Task: estimate the HSE06 result for AuAgIn4(101) in No. 123 (d_slab = 15.1 Å).
Answer: work function Φ 4.01 eV

Q: What does r²SCAN give for Ba2MgS2I2 in No. 139?
A: The hole conductivity effective mass (directional harmonic mean) is 0.876 m0, the polycrystalline shear modulus in the Voigt-Reuss-Hill approximation is 19.72 GPa, the E_Hill is 49.60 GPa, the elastic constant C11 is 70.49 GPa, the elastic constant C12 is 29.19 GPa and the elastic constant C13 is 17.40 GPa.

Task: estimate the r²SCAN result for a Pb atom occupying an Al lattice site (Pb(Al)) (next to 3 Ag, 6 Al and 3 Cu) in Ag2CuAl4 in No. 160 (1 in every 16 substituted).
Answer: substitutional energy 1.34 eV

Q: What does MS-B86bl give for an atomically thin sheet of LuScS2Br2 in No. 25 (thickness of 2 layers) (remark: doubtful)?
A: The ionisation energy is 6.81 eV.

Task: estimate the MS-PBEl result for MoSi2-type Ti2Pd.
Answer: density of states within about 0.4 eV of the Fermi energy 0.701 states/eV per atom

Task: estimate the HSE06 result for RhIn4(001) in No. 123 (d_slab = 17.9 Å).
Answer: density of states within about 0.2 eV of the Fermi energy 0.396 states/eV per atom

Task: estimate the PBEsol+SOC result for a (0001) film of Co2Se3 (about 10 Å thick, with Cr for the outermost Co) (remark: doubtful: the cells may differ in a second way, such as a distortion that only some of them made, so their differences needn't come from the stated change).
Answer: density of states within about 0.2 eV of the Fermi energy 0.574 states/eV per atom

Task: estimate the SG4 result for a Pb atom occupying a Sr lattice site (Pb(Sr)) (6-fold site) in Sr2MoO5 in No. 12 (1 in every 8 substituted).
Answer: substitutional energy 3.34 eV

Q: What does LDA give for Sr substituting for Na in KNa2Cu3P2 in R-3m (1 in 8) (remark: doubtful: it includes the strain energy of another functional's geometry)?
A: The substitutional energy is -0.71 eV.

Task: estimate the HSE06 result for Sb substituting for S in 3R beta-CuCNS in R3m (1 in 8).
Answer: substitutional energy 2.15 eV

Task: estimate the OFR2 result for Si substituting for As in Ti4N2AsSb in P-6m2 (1 in 4) (remark: doubtful: it includes the strain energy of another functional's geometry).
Answer: substitutional energy 1.00 eV

Q: What does r²SCAN give for a Si atom occupying an Al lattice site (Si(Al)) in Ga5AlSb6 in No. 25 (1 in every 4 substituted)?
A: The a-axis length is 4.341 Å, the unit-cell edge length b is 13.09 Å, the lattice constant c is 6.141 Å, the average nearest-neighbor distance at the 4-coordinate dopant site is 2.630 Å and the change in average atomic volume is 0.558 %.

Task: estimate the PBEsol result for MoWCo3Pt4 in No. 8.
Answer: E_mix (ref. W2Co3Pt4 and Mo2Co3Pt4, both C2/m) -0.227 meV/atom, ν (Hill average) 0.295, longitudinal acoustic velocity (polycrystalline average) 5.227 km/s, polycrystalline shear wave velocity 2.820 km/s and elastic-constant Debye temperature T_D 393.8 K

Task: estimate the PBEsol result for a P atom occupying an O lattice site (P(O)) (4-fold site) in perovskite YGaO3 (1 in every 24 substituted).
Answer: net spin magnetisation per cell 1 μ_B and maximum site-projected spin moment 0.375 μ_B

Task: estimate the r²SCAN result for a Ta atom occupying a Ti lattice site (Ta(Ti)) in Mg2TiGa in No. 123 (1 in every 8 substituted).
Answer: density of states within about 0.4 eV of the Fermi energy 0.502 states/eV per atom

Task: estimate the PBEsol result for the (100) surface of SrCaGe in P4/nmm (17.1 Å film).
Answer: E_vac − E_CBM 2.71 eV

Task: estimate the HSEsol result for an atomically thin sheet of ordered SnS0.5Se1.5 in No. 31 (1L) (remark: doubtful).
Answer: ionisation energy 6.63 eV

Task: estimate the MACE-MPA-0+D3(BJ) (machine-learned potential) result for ordered KHf0.5Zr0.5O3 in No. 8.
Answer: volume 14.6 A^3/atom

Q: What does MS-PBEl give for a Zr atom occupying a Hf lattice site (Zr(Hf)) in VHf2TaC4 in No. 166 (1 in every 8 substituted)?
A: The density of states within about 0.4 eV of the Fermi energy is 0.322 states/eV per atom.

Q: What does r²SCAN give for a Mg atom occupying an Al lattice site (Mg(Al)) in ordered In0.5Al0.5As in No. 156 (1 in every 9 substituted)?
A: The a-axis length is 4.151 Å, the lattice constant c is 6.884 Å, the average nearest-neighbor distance at the 4-coordinate dopant site is 2.596 Å and the change in average atomic volume is 0.544 %.

Task: estimate the SevenNet-l3i5 (machine-learned potential) result for P substituting for C (site 1 of 3) in TiHfCN in P4mm (1 in 12).
Answer: substitutional energy 1.40 eV

Task: estimate the r²SCAN result for a neutral H interstitial in VMn2Al5 in I4/mmm (32-atom cell) (remark: doubtful).
Answer: density of states within about 0.4 eV of the Fermi energy 0.408 states/eV per atom, spin polarization near the Fermi level -22.73 %, net spin magnetisation per cell 18.07 μ_B and maximum site-projected spin moment 2.869 μ_B

Q: What does r²SCAN give for the (110) surface of CaBi2O4 in Fdd2 (8.2 Å film)?
A: The calculated lowest direct bandgap is 2.167 eV.

Task: estimate the HSE06 result for a (101) film of Mg5Y (about 13 Å thick ({301} on the underlying tetragonal axes), with Ca for the outermost Mg).
Answer: density of states within about 0.2 eV of the Fermi energy 0.648 states/eV per atom